DFT results

At the SevenNet-0 (machine-learned potential) level, Y3Co7Ni2 in R-3m, no. 166 shows a lowest ω_opt(Γ) (< 0 if imaginary) of 78.27 1/cm.
At the HSE06 level, HfPdRuGa in F-43m shows a lowest ω_opt(Γ) (< 0 if imaginary) of 148.9 1/cm.
At the r2SCAN+D3(BJ) level, C4H3N3 in Pc, no. 7 shows a lowest ω_opt(Γ) (< 0 if imaginary) of 65.98 1/cm.
At the SevenNet-l3i5 (machine-learned potential) level, Cs3NaO8 in C2/m, no. 12 shows a lowest ω_opt(Γ) (< 0 if imaginary) of 37.25 1/cm.
According to HSE06+D3(BJ), C20H20S2 in P-1, no. 2 (P = 2 GPa) has a lowest ω_opt(Γ) (< 0 if imaginary) of 48.90 1/cm.
According to PBEsol, K5AgO2Se in P4/mmm has a lowest ω_opt(Γ) (< 0 if imaginary) of 59.53 1/cm, an average high-frequency dielectric constant of 3.286 and a static refractive index n(0) averaged over directions of 1.813.
At the PBEsol level, ScRuAl5 in P4/mmm shows a lowest ω_opt(Γ) (< 0 if imaginary) of 170.3 1/cm.
At the MACE-MPA-0 (machine-learned potential) level, YAlCu2O2Se2 in P4mm, no. 99 shows a lowest ω_opt(Γ) (< 0 if imaginary) of -31.53 1/cm.
According to PET-MAD-S 1.6 (machine-learned potential), MgCd4Zn2Te7 in Imm2 has a lowest ω_opt(Γ) (< 0 if imaginary) of 24.20 1/cm.
At the MACE-MPA-0+D3(BJ) (machine-learned potential) level, LiSeO4 in P-1 shows a lowest ω_opt(Γ) (< 0 if imaginary) of 92.87 1/cm.
According to EAM (force field), CoPd3Ni4 in P4/mmm has a lowest ω_opt(Γ) (< 0 if imaginary) of 63.16 1/cm.
According to SevenNet-0 (machine-learned potential), Li2CdSi in Fm-3m, no. 225 has a lowest ω_opt(Γ) (< 0 if imaginary) of 60.40 1/cm.
According to SevenNet-l3i5 (machine-learned potential), Cd4MnPd5 in P4/mmm, no. 123 (remark: not the ground state) has a lowest ω_opt(Γ) (< 0 if imaginary) of 37.55 1/cm.
At the PBEsol level, Pu in Fddd, no. 70 (biaxial ε_∥ = +1.2%, (010) plane) shows a lowest ω_opt(Γ) (< 0 if imaginary) of 141.2 1/cm.
According to PBEsol, PtAg2Sn4 in C2/m, no. 12 has a lowest ω_opt(Γ) (< 0 if imaginary) of 51.95 1/cm.
According to r2SCAN+rVV10, CSe2 in Pa-3, no. 205 (P = 3 GPa) has a lowest ω_opt(Γ) (< 0 if imaginary) of 38.90 1/cm.
According to HSE06, CoRu2Sb in Fm-3m has a lowest ω_opt(Γ) (< 0 if imaginary) of 197.6 1/cm.
At the PET-OMat-S (machine-learned potential) level, GaAl2BAs4 in Imm2, no. 44 shows a lowest ω_opt(Γ) (< 0 if imaginary) of -91.34 1/cm.
According to MACE-MPA-0 (machine-learned potential), WIr2Co in Amm2, no. 38 has a lowest ω_opt(Γ) (< 0 if imaginary) of 96.80 1/cm.
According to HSE06, V2GaGe in P63/mmc has a lowest ω_opt(Γ) (< 0 if imaginary) of 107.9 1/cm.
According to PBEsol, TaNbN2 in Imm2, no. 44 (-3% biaxial (001) strain at constant perpendicular cell length) has a lowest ω_opt(Γ) (< 0 if imaginary) of 208.3 1/cm.
At the MACE-MPA-0 (machine-learned potential) level, Ca2CPNIBr in Pm, no. 6 shows a lowest ω_opt(Γ) (< 0 if imaginary) of 36.95 1/cm.
At the HSE03 level, Cr2CoGe in P4/mmm, no. 123 shows a lowest ω_opt(Γ) (< 0 if imaginary) of 93.12 1/cm.
According to MACE-MPA-0 (machine-learned potential), Sn5GeSi4 in Cm, no. 8 has a lowest ω_opt(Γ) (< 0 if imaginary) of 43.04 1/cm.
According to PBEsol, Zr5Cu3 in P4/mmm, no. 123 has a lowest ω_opt(Γ) (< 0 if imaginary) of 62.13 1/cm, a R(589 nm) of 58.86 %, a n at 589 nm of 3.037, an optical constant k at λ = 589 nm of 3.638, a n at 193 nm of 1.240 and an optical constant k at λ = 193 nm of 2.024.
At the GFN1-xTB (tight binding) level, Sn6Ge5Si5 in P3m1 shows a lowest ω_opt(Γ) (< 0 if imaginary) of 19.96 1/cm.
According to HSE06, W2VO6 in P4_2/mnm, no. 136 has a lowest ω_opt(Γ) (< 0 if imaginary) of 44.62 1/cm.
At the MACE-MPA-0 (machine-learned potential) level, InB3AsPSb2 in I2_12_12_1, no. 24 shows a lowest ω_opt(Γ) (< 0 if imaginary) of 58.45 1/cm.
At the MACE-MPA-0 (machine-learned potential) level, Sc4PtPd2Zn in R-3m, no. 166 shows a lowest ω_opt(Γ) (< 0 if imaginary) of 53.52 1/cm.
At the rVV10 level, C22H8S6 in P-1, no. 2 shows a lowest ω_opt(Γ) (< 0 if imaginary) of 25.95 1/cm.
At the PET-MAD-S 1.6 (machine-learned potential) level, Zr3MoC4 in R-3m, no. 166 shows a lowest ω_opt(Γ) (< 0 if imaginary) of 96.83 1/cm.
According to PBEsol, Ti2ZrMoC4 in C2/m, no. 12 has a lowest ω_opt(Γ) (< 0 if imaginary) of 167.3 1/cm.